Calculated properties

PBEsol gives F diffusion along the Rh Σ5(001) twist GB (fcc) (remark: the same calculation in r2SCAN missed its lab check) a segregation energy referenced to the solute's lowest-energy site in bulk Rh (negative values favor segregation) of -1.34 eV.